Simulation summary

Compound	Space group	Case	Theory	Remark	Result
monoclinic Sn3Ge3Se4Te2	Cm, no. 8	-	GGA-PBEsol	-	shear modulus (Hill average) 24.79 GPa; Young's modulus (Hill average) 61.80 GPa; Poisson's ratio (Hill average) 0.246
L12 TiPd3	Pm-3m	Co substituting for Ti, 1 in 8	r²SCAN	-	lattice constant a 3.894 Å; mean distance from the doped site to its 12 nearest neighbours 2.765 Å; change in volume per atom -0.345 %
LaIr6Sn4	P-6m2	-	HISS	-	density of states within about 0.4 eV of the Fermi level 0.293 states/eV per atom
tetragonal ZrCuSi2	P4/nmm, no. 129	-	DFT-LDA	doubtful: it includes the strain energy of another functional's geometry	formation energy -0.61 eV/atom
Pt2Ni2Cu2Al9	P-3m1	neutral Ni vacancy, 45-atom cell	r2SCAN+rVV10	-	density of states within about 0.4 eV of the Fermi level 0.217 states/eV per atom
hexagonal V4AuCuC2	P-6m2, no. 187	neutral vanadium vacancy (site 1 of 2), relative to the pure elements, supercell of 32 atoms	MACE-MPA-0 (machine-learned potential)	-	formation energy 2.98 eV
AgAlO2	Pna21	(100) surface, 8.0 Å film	GGA-PBEsol	-	electron affinity 4.64 eV
TaMo7Ga4C4	P-6m2	middle pair	GGA-PBEsol	-	density of states within about 0.4 eV of the Fermi level 0.576 states/eV per atom; interaction energy of the pair (negative for attraction) -0.061 eV
ScTi2Co3	P4/mmm	neutral Sc vacancy, 24-atom cell	r2SCAN+rVV10	doubtful	density of states within about 0.4 eV of the Fermi level 0.464 states/eV per atom; spin polarisation near the Fermi level 46.21 %; net spin moment of the cell 6.017 μB; largest spin moment on one atom 1.282 μB
(110) tetragonal Ta5Mn4Fe surface	P4/mmm, no. 123	8.6 Å thick film	HISS	doubtful	work function 4.69 eV
trigonal PtSSe	P-3m1, no. 164	isolated sheet, 2 layers thick	HSE06+BSE	-	binding energy of the lowest direct exciton 0.320 eV; energy of the lowest bright exciton 1.338 eV
rhombohedral Lu8O8H7F	R3m, no. 160	-	HSE	-	density 9.009 g/cm³; mean distance to the nearest neighbour 2.210 Å; lattice constant a 7.384 Å; lattice constant c 18.20 Å; mean distance from F to its 10 nearest neighbours 2.485 Å; mean distance from H to its 10 nearest neighbours 2.459 Å